Within HSE06, CaCo2SiSb (I4mm) (+2.4% biaxial strain in the (001) plane) is found to have an average volume per atom of 17.2 Å3/atom.
MgHgZn3S5 (#160) was studied in r²SCAN, where its average volume per atom equals 21.4 Å3/atom.
Within MS0, VWIrCu (Pmmm) is found to have an average volume per atom of 13.4 Å3/atom.
Within PET-OMat-S (machine-learned potential), Ti4As5 (#87) is found to have an average volume per atom of 18.5 Å3/atom.